DFT results

Within GFN1-xTB (tight binding), ordered Hf0.25Ti0.75N (C2/m, No. 12) is found to have an atomic volume of 9 Å3/atom.